Calculated properties

formula; space group; system; method; remark; result; measured
CdZn3S2Te2 (11-20) surface; P3m1, No. 156; 6.2 Å film; r²SCAN; -; ionization energy 5.80 eV; -
BeHgS2; Pmn21, No. 31; -; sX-LDA; -; computed band gap 1.73 eV; -
PbSnSTe; P1, No. 1; Bi-on-Te substitution (next to 2 Pb and 4 Sn), 1 in 8; r²SCAN; doubtful: it includes the strain energy of another functional's geometry; substitution energy 1.43 eV; -
FeIrB; Fdd2; -; HISS; -; "density of states within about 0.4 eV of the Fermi level 0.205 states/eV per atom; spin polarisation near the Fermi level -40.77 %; largest spin moment on one atom 3.203 μB"; -
VPt3; P21/m, No. 11; -; r²SCAN; -; computed band gap 0.00 eV; -
SiO2; Pnnm; Ga substituting for Si, 1 in 16; PBE0; -; "computed widest gap near the Fermi level 5.004 eV; computed gap between filled and empty levels 2.832 eV; net spin moment of the cell 1 μB; largest spin moment on one atom 0.429 μB"; undoped SiO2 (quartz, P3121): band gap = 9.0 eV (approximate)
SnGe3; R3m, No. 160; neutral Sn self-interstitial, 32-atom cell; LDA; -; density of states within about 0.4 eV of the Fermi level 0.171 states/eV per atom; -
U2Co3Si (10-10) surface; P63/mmc, No. 194; 8.7 Å film; optPBE-vdW; -; net magnetic moment 0.22 μB/atom; -